Formula, Symmetry, Case, Method, Remark, Substitution energy E_sub [eV]
Ag5ZnSb, P4/mmm, "Ni substituting for Zn, 1 in 4", optB86b-vdW, doubtful: it includes the strain energy of another functional's geometry, 0.82
Mo2S5Te3V2, "P3m1, no. 156", "iodine dopant on a tellurium site (I_Te) (site 1 of 3), site fraction 1/9", HSE06, doubtful: it includes the strain energy of another functional's geometry, 0.80
Al2Ti, "I41/amd, no. 141", "zinc dopant on a titanium site (Zn_Ti), site fraction 1/8", PBEsol, -, 1.65
Al3Pt5, "Pbam, no. 55", "iridium dopant on a platinum site (Ir_Pt) (next to 5 Al and 7 Pt), site fraction 1/20", HSE06, doubtful: it includes the strain energy of another functional's geometry, 0.38